DFT results

PET-OMAD-S (machine-learned potential) run on C15 Co₂Zr (Fd-3m), substitutional La impurity at the Zr site, 1 of 8 replaced finished: substitution energy = 1.38 eV
DFT-HSE06 run on Cr₃InMg₂S₈ (R-3m), substitutional P impurity at the S site (next to 3 Cr and 1 Mg), 1 of 16 replaced (remark: not the ground state; doubtful: it includes the strain energy of another functional's geometry) finished: substitution energy = 2.78 eV
SevenNet-l3i5 (machine-learned potential) run on Co2NiAgAl4 (C2/m), Fe substituting for Co, 1 in 8 (remark: doubtful: it relaxed to a cell whose proportions differ from the given one's by over 8%) finished: substitution energy = 0.40 eV
vdW-DF-cx run on AlZr₃N (Cmcm), substitutional W impurity at the Zr site (15-fold site), 1 of 18 replaced (remark: doubtful: it includes the strain energy of another functional's geometry) finished: substitution energy = 1.69 eV
DFT-PBEsol run on Be5Zn5S8Te2 (Cm), Au substituting for Zn (site 3 of 5), 1 in 10 finished: substitution energy = 1.85 eV
DFT-PBEsol run on Hf₄CaS₈ (R-3m), substitutional Zr impurity at the Hf site (site 1 of 2), 1 of 8 replaced finished: substitution energy = -0.14 eV
r2SCAN+SOC run on GaPd₂RhSc₄ (R-3m), substitutional Al impurity at the Ga site, 1 of 4 replaced finished: substitution energy = 0.44 eV
MACE-MPA-0 (machine-learned potential) run on ordered In₀.₂Ga₀.₈N (Imm2), substitutional As impurity at the N site (next to 2 Ga and 2 In), 1 of 15 replaced finished: substitution energy = 2.43 eV
r2SCAN+rVV10 run on CdGeO₃ perovskite (Pnma), substitutional Bi impurity at the Ge site, 1 of 8 replaced finished: substitution energy = 3.58 eV
DFT-HSE06 run on zeta-Sn₃Cu₁₀ (P6₃/m), substitutional Ge impurity at the Sn site, 1 of 6 replaced (remark: doubtful: it includes the strain energy of another functional's geometry) finished: substitution energy = 0.29 eV
DFT-HSE06 run on paraguanajuatite (Bi₂Se₃), substitutional Y impurity at the Bi site, 1 of 14 replaced (remark: doubtful: it includes the strain energy of another functional's geometry) finished: substitution energy = -4.37 eV
DFT-r2SCAN run on In3Al3NP5 (P3m1), Si substituting for Al (site 1 of 3), 1 in 9 (remark: doubtful) finished: substitution energy = 1.51 eV
DFT-HSE06 run on NbScMg₂O₆ (R3), substitutional S impurity at the O site (site 1 of 2), 1 of 24 replaced finished: substitution energy = 4.47 eV
DFT-r2SCAN run on Al₆P₂As₃Sb (P3m1), substitutional Sn impurity at the As site (site 3 of 3), 1 of 9 replaced finished: substitution energy = 2.54 eV
DFT-r2SCAN run on Co₄CaP₂ (P4₂/mnm), substitutional Y impurity at the Ca site, 1 of 4 replaced finished: substitution energy = -1.06 eV
MS-PBEl run on AlAgSe₂ (P-4m2), substitutional Zn impurity at the Ag site, 1 of 8 replaced (remark: doubtful: it includes the strain energy of another functional's geometry) finished: substitution energy = 0.73 eV
r2SCAN+SOC run on Bi₂ZnBa₂ (C2/c), substitutional S impurity at the Bi site, 1 of 12 replaced finished: substitution energy = -1.03 eV
DFT-r2SCAN run on Al₂Mg₆Ba (P4/mmm), substitutional Sn impurity at the Mg site (12-fold site), 1 of 48 replaced finished: substitution energy = -0.57 eV
HSE06+D3(BJ) run on Ga₅In₃Se₄S₄ (P1), substitutional As impurity at the S site (site 2 of 4), 1 of 8 replaced (remark: doubtful: it includes the strain energy of another functional's geometry) finished: substitution energy = 2.21 eV
DFT-r2SCAN run on GeSiN₂O (Pc), substitutional S impurity at the N site (site 1 of 4), 1 of 16 replaced (remark: doubtful: two programs disagree under PBEsol) finished: substitution energy = 3.96 eV
SevenNet-l3i5 (machine-learned potential) run on beta-AuTi₃ (Pm-3n), substitutional Ag impurity at the Ti site, 1 of 24 replaced finished: substitution energy = 0.82 eV
DFT-r2SCAN run on AlGaInSb₃ (P2), substitutional Ti impurity at the In site, 1 of 4 replaced finished: substitution energy = 0.74 eV
DFT-PBEsol run on CsCl-type CoSi (Pm-3m), Zn substituting for Si, 1 in 16 (remark: doubtful) finished: substitution energy = -0.07 eV
r2SCAN+D3(BJ)-ATM run on InBi₃Se₆ (Cm), substitutional Hf impurity at the Bi site (site 1 of 3), 1 of 9 replaced (remark: doubtful) finished: substitution energy = -2.25 eV